Calculated properties

According to r2SCAN+U+rVV10, SnNiF4 (C2, No. 5) has an average partial charge on nickel by Bader partitioning of 1.51 e, an average partial charge on tin by Bader partitioning of 1.60 e and an average partial charge on fluorine by Bader partitioning of -0.78 e. At the r2SCAN+rVV10 level, BiRbCs2 (P63/mmc, No. 194) shows a mean Bader atomic volume of cesium of 46.9 Å³, a mean Bader atomic volume of rubidium of 35.7 Å³ and a mean Bader atomic volume of bismuth of 79.0 Å³. According to r2SCAN, Sc2SrO4 (Cmcm, No. 63) has a bulk modulus K of 155 GPa. According to r2SCAN, InNbRh2 (I4/mmm, No. 139) has a partial DOS of Rh 4d states at EF per eV and Rh atom of 0.46, a partial DOS of Nb 4d states at EF per eV and Nb atom of 0.87, a partial DOS of In 5s states at EF per eV and In atom of 0.003 and a partial DOS of In 5p states at EF per eV and In atom of 0.15. According to r2SCAN, LiSbS2 (R-3, No. 148) has a me* (∥ ab) of 0.79 m₀ and an electron effective mass along c of 1.4 m₀. According to r2SCAN, Zr3PtS (Cmcm) has a ΔHf of -1.24 eV atom⁻¹. At the r2SCAN+rVV10 level, PdGeO4 (C2/m, No. 12) shows an average partial charge on palladium by Bader partitioning of 1.50 e, an average partial charge on germanium by Bader partitioning of 2.45 e and an average partial charge on oxygen by Bader partitioning of -0.99 e. At the r2SCAN level, Ni2Ti2GeSb (I-42d, No. 122) shows a V/N of 16.0 Å³/atom. At the r2SCAN level, Tc2PdCsO8 (C2/m, No. 12) shows a modulus of the technetium nuclear quadrupole coupling e²Qq/h of 7.76 MHz and a highest nuclear quadrupole resonance frequency of technetium of 1.29 MHz. At the r2SCAN level, CrBa2H7 (C2/c, No. 15) shows a conduction-band density-of-states effective mass of 10 m₀, a Nc at 300 K of 8e+20 per cm³, an energy of the next same-spin conduction band above the lowest conduction band of 0.00 eV, an effective mass (holes) of 38 m₀, a hole DOS effective mass of 16 m₀ and a Nv at 300 K of 1.5e+21 per cm³. According to r2SCAN, MgYB4 (Pbam, No. 55) has an electronic DOS at the Fermi energy of 0.13 per eV per atom. According to r2SCAN, Rb2CuFeC6N6 (I4/mmm, No. 139) has a me* of 4.20 m₀. At the r2SCAN+rVV10 level, Ti9Te16 (P2/m, No. 10) shows an average partial charge on titanium by Bader partitioning of 1.45 e and an average partial charge on tellurium by Bader partitioning of -0.81 e. At the r2SCAN level, AgInAs2O7 (C2/c) shows a calculated energy gap of 1.52 eV. According to r2SCAN, Sn2InCsF8 (P-1, No. 2) has a calculated energy gap of 3.70 eV. According to r2SCAN+rVV10, InAcBa3S6 (R-3c, No. 167) has a number of 5p electrons per barium atom in filled states of 6.0, an occupied Ba 5p band centre relative to the VBM of -11.76 eV, a number of 5s electrons per indium atom in filled states of 0.9, an occupied In 5s band centre relative to the VBM of -5.68 eV, a number of 5p electrons per indium atom in filled states of 1.6 and a number of 6d electrons per actinium atom in filled states of 1.9. According to r2SCAN, AgPdF4 (P21/c) has an electron effective mass along the b axis of 1.9 m₀, an electron mass 3° off the [10−1] direction of 2.1 m₀ and an electron mass 4° off the [101] direction of 3.3 m₀. According to r2SCAN, Al3IrMg2 (P63/mmc, No. 194) has an electric field gradient (EFG) Vzz at magnesium nuclei of 0.44 ×10²¹ V/m², an EFG asymmetry parameter η at the Mg site of 0.00, a modulus of the magnesium nuclear quadrupole coupling e²Qq/h of 2.12 MHz, a highest nuclear quadrupole resonance frequency of magnesium of 0.635 MHz, an electric field gradient (EFG) Vzz at aluminum nuclei of 2.60 ×10²¹ V/m² and an EFG asymmetry parameter η at the Al site of 0.56. According to r2SCAN+rVV10, Sn2SrTe3 (Pmc21, No. 26) has a mean Bader atomic volume of strontium of 20.4 Å³, a mean Bader atomic volume of tin of 26.9 Å³ and a mean Bader atomic volume of tellurium of 42.3 Å³. According to r2SCAN, NaSi6 (Cmcm) has a plasma frequency of 4.02 eV, an rms band velocity at the Fermi level of 6.77 ×10⁵ m/s, an interconnect figure of merit ρλ of 23.1 ×10⁻¹⁶ Ω m², a minimum unscreened plasma frequency of 2.11 eV, a largest intraband plasma frequency of 5.94 eV and a ρλ along the most favorable axis of 12.7 ×10⁻¹⁶ Ω m². According to r2SCAN+rVV10, In3Bi3Se8 (R-3m, No. 166) has a bulk modulus K of 52 GPa. According to r2SCAN, ZnMgCa (Cmcm, No. 63) has a mean Bader atomic volume of calcium of 16.6 Å³, a mean Bader atomic volume of magnesium of 14.0 Å³ and a mean Bader atomic volume of zinc of 42.9 Å³. At the r2SCAN level, W2AgErO8 (C2/m, No. 12) shows a Pugh's ratio B/G of 2.67, a longitudinal sound velocity of 4.62 km/s, a shear wave velocity of 2.31 km/s, an average sound velocity of 2.59 km/s, a characteristic Debye temperature Θ of 333 K and a minimum lattice thermal conductivity κ_min of 0.96 W/mK. According to r2SCAN+rVV10, Tl5Br2F3 (C2/m, No. 12) has a mean Bader atomic volume of thallium of 28.5 Å³, a mean Bader atomic volume of bromine of 36.2 Å³ and a mean Bader atomic volume of fluorine of 13.8 Å³. At the r2SCAN level, SnHgSr (P63mc, No. 186) shows a ΔHf of -0.64 eV atom⁻¹. At the r2SCAN level, Au5Sr4Ge2 (P2/m, No. 10) shows an ε1 at 633 nm of -8.1 and an imaginary dielectric function ε2(633 nm) of 10. According to r2SCAN+rVV10, C4H10O (P1, No. 1) has an elastic stiffness constant C24 of -5.1 GPa, an elastic stiffness constant C25 of -1.2 GPa, an elastic stiffness constant C26 of 1.8 GPa, an elastic stiffness constant C34 of -2.5 GPa, an elastic stiffness constant C35 of -0.5 GPa and an elastic stiffness constant C36 of 0.3 GPa. At the r2SCAN level, GaFe2Mg3 (Fd-3m, No. 227) shows a net spin moment of 0.00 μB/atom. At the r2SCAN level, AlZn2Mg2 (P4/mbm, No. 127) shows a bulk modulus K of 62 GPa. According to r2SCAN, SrGeTeO6 (P-31c, No. 163) has a number of 4s electrons per germanium atom in filled states of 0.6, an occupied Ge 4s band centre relative to the VBM of -6.92 eV, a number of 4p electrons per germanium atom in filled states of 0.9, an occupied Ge 4p band centre relative to the VBM of -3.88 eV, a number of 5s electrons per tellurium atom in filled states of 0.7 and an occupied Te 5s band centre relative to the VBM of -8.97 eV. According to r2SCAN, In5Y4Ba (P4/mmm, No. 123) has a resistivity × MFP, worst axis of 72.8 ×10⁻¹⁶ Ω m². At the r2SCAN+rVV10 level, AgCsSe (Cmcm, No. 63) shows a V/N of 38.5 Å³/atom.